Calculated properties

Q: What does PBEsol give for Mn2IrAl in F-43m (remark: doubtful)?
A: The N(E) within ~0.2 eV of EF is 0.304 states/eV per atom, the mean Fermi velocity ⟨vF⟩ is 1.997 10⁵ m/s, the spin polarization near the Fermi level is 97.36 %, the arithmetic mean of the Voigt and Reuss shear moduli is 116.1 GPa, the polycrystalline Young's modulus (Hill) is 293.9 GPa and the c11 is 306.9 GPa.

Q: What does rVV10 give for In7GaTe4Se4 in Pm?
A: The ΔEf is -0.37 eV atom⁻¹.

Q: What does MACE-MPA-0 (machine-learned potential) give for MnAg7AuCu2 in Cm?
A: The ΔEf is 0.06 eV atom⁻¹.

Q: What does r²SCAN+SOC give for V5Ru2(100) surface in C2/m (film 13.9 angstroms in thickness)?
A: The electron work function is 3.98 eV.

Task: estimate the HSE06 result for neutral hydrogen in an interstitial position in CaMnOS in Cmc21 (32 atoms per supercell) (remark: not the ground state).
Answer: maximum host-atom displacement 0.287 Å

Q: What does HSE06 give for a neutral Cu-on-Zn antisite (10-fold site) in Cu4Zn8Sn in C2/m (26-atom cell)?
A: The N(E) within ~0.4 eV of EF is 0.250 states/eV per atom.

Task: estimate the LDA result for Ni substituting for Co in Sc2CoAl3 in P63/mmc (16.7% Ni).
Answer: N(E) within ~0.4 eV of EF 0.798 states/eV per atom

Task: estimate the PET-OMat-S (machine-learned potential) result for a neutral Ni vacancy (site 4 of 5) in TaNi14Zn in P4/mmm (32-atom cell, from the pure elements).
Answer: E_form 1.24 eV

Q: What does LDA give for a zinc substitutional on aluminum in Ni5Al2Ge in C2/m (site fraction 1/8) (remark: doubtful: the average over energy may be far from the value at the Fermi level itself, and can even change the other way)?
A: The N(E) within ~0.4 eV of EF is 0.581 states/eV per atom.

Task: estimate the optB86b-vdW result for Zr6GaSb2 in P-62m (remark: doubtful: it includes the strain energy of another functional's geometry).
Answer: ΔEf -0.66 eV atom⁻¹

Q: What does vdW-DF3-opt2 give for WPtNi(100) surface in I4mm (film 5.4 angstroms in thickness)?
A: The electron work function is 5.08 eV.

Task: estimate the HSE03 result for SnTe2 in C2/m.
Answer: N(E) within ~0.4 eV of EF 0.530 states/eV per atom

Q: What does HSE06+D3(BJ) give for a neutral sulfur antisite on the titanium site (next to 6 S) in Ti2Pt3S5Se5 in P3m1 (45-atom supercell, referenced to the pure elements) (remark: doubtful: it includes the strain energy of another functional's geometry)?
A: The E_form is 5.47 eV.

Task: estimate the PBEsol result for TiNbMo in P3m1.
Answer: B0 185 GPa

Q: What does r²SCAN+rVV10 give for Sc4CoZnGa2 in R-3m?
A: The N(E) within ~0.4 eV of EF is 0.445 states/eV per atom, the spin polarization near the Fermi level is 1.65 % and the highest spin moment of any atom is 1.664 μ_B.

Q: What does PBEsol give for Sb substituting for S (next to 3 In and 1 Mg) in MgMnIn4S8 in R3m (1 in 16) (remark: not the ground state)?
A: The substitution energy is 2.64 eV.

Task: estimate the HSE06 result for the (110) surface of NbCrN in P4/nmm (8.5 Å film).
Answer: calculated band gap 0.00 eV

Q: What does vdW-DF-cx give for the (11-20) surface of KPF6 in R-3 (14.6 Å film)?
A: The calculated Eg^dir is 7.682 eV.

Q: What does r²SCAN give for Fr2KAlCl6 in Fm-3m?
A: The a-axis length is 10.70 Å, the calculated density is 3.934 g/cm³, the ⟨dNN⟩ is 2.697 Å and the minimum nearest-neighbour distance is 2.337 Å.

Task: estimate the HSE06 result for the (101) surface of VMo2B2 in P4/mbm (8.2 Å film).
Answer: electron work function 3.81 eV

Task: estimate the PBEsol result for Al substituting for Ni (next to 4 Co, 4 Ir and 4 Ni) in MoIrCo3Ni3 in P-4m2 (1 in 12).
Answer: substitution energy -1.34 eV

Q: What does r²SCAN+D3(BJ)-ATM give for a zirconium substitutional on vanadium in TiVMo6 in P4/mmm (site fraction 1/4)?
A: The N(E) within ~0.4 eV of EF is 0.657 states/eV per atom.

Task: estimate the PBEsol result for Pu2Zn3Pd in R-3m (remark: not the ground state).
Answer: calculated density 12.27 g/cm³, ⟨dNN⟩ 2.801 Å, a-axis length 5.284 Å, length of lattice vector c 13.28 Å, average bond length from Zn to its 6 closest atoms 2.657 Å and average bond length from Pd to its 6 closest atoms 2.688 Å

Task: estimate the LDA result for a neutral C interstitial in PuH2 in Fm-3m (24-atom cell, H-rich) (remark: not the ground state; doubtful: it includes the strain energy of another functional's geometry).
Answer: E_form -0.13 eV

Task: estimate the r²SCAN result for a neutral vacant nickel site (12-fold site) in BaNi3Ge2 in P63/mmc (36 atoms per supercell).
Answer: average nearest-neighbor outward relaxation at the defect site -0.011 Å and maximum host-atom displacement 0.205 Å

Q: What does HSE06 give for a chromium substitutional on vanadium (next to 12 V and 2 Zn) in V8Zn in I4/mmm (site fraction 1/24) (remark: doubtful: the cells may differ in a second way, such as a distortion that only some of them made, so their differences needn't come from the stated change)?
A: The substitution energy is 1.03 eV.

Q: What does HSE06 give for a neutral vacant barium site in BaSi in Pnma (32 atoms per supercell)?
A: The N(E) within ~0.4 eV of EF is 0.286 states/eV per atom.

Q: What does PBEsol+SOC give for V substituting for S in GaS in R-3m (12.5% V) (remark: doubtful: the moment doesn't fit the electron count, so bands are partly filled on this k-mesh)?
A: The total spin magnetic moment of the cell is 2.217 μ_B, the highest spin moment of any atom is 2.065 μ_B and the maximum absolute site-resolved orbital moment m_orb is 0.079 μ_B.

Task: estimate the r²SCAN result for ordered Si0.5Sn0.5 in P-3m1.
Answer: cell volume per atom 27.1 A^3/atom

Q: What does r²SCAN give for ordered LaCu4Al0.5In0.5 in Immm?
A: The calculated density is 7.630 g/cm³, the ⟨dNN⟩ is 2.614 Å, the a-axis length is 5.220 Å, the unit cell dimension b is 8.460 Å, the length of lattice vector c is 9.146 Å and the average bond length from In to its 8 closest atoms is 2.699 Å.

Task: estimate the LDA result for SrMgAu2Ga2(10-10) surface in P-3m1 (film 15.4 angstroms in thickness) (remark: doubtful: it includes the strain energy of another functional's geometry).
Answer: γ_surf 1.30 J/m^2

Q: What does r²SCAN give for an antimony substitutional on arsenic (8-fold site) in ordered TaAs1.5P0.5 in C2/m (site fraction 1/18)?
A: The N(E) within ~0.4 eV of EF is 0.128 states/eV per atom.